Formula; Case; Theory; Si-F distance at the transition state (a bond that the reaction forms) [Å]; C-H distance at the transition state (a bond that the reaction forms) [Å]; F-H distance at the transition state (a bond that the reaction breaks) [Å]; Si-C distance at the transition state (a bond that the reaction breaks) [Å]; Lower bound on the transition state's imaginary frequency [cm-1]
α-cristobalite SiO2(101) with 4.9 single silanols per nm²; etch step (*CH2)SiF(CH3)2 + HF(g) → *CH3 + SiF2(CH3)2(g) (HF breaking the last Si-C back bond), 1.63 nm² cell; r²SCAN+rVV10; 1.90; 1.30; 1.24; 2.11; 765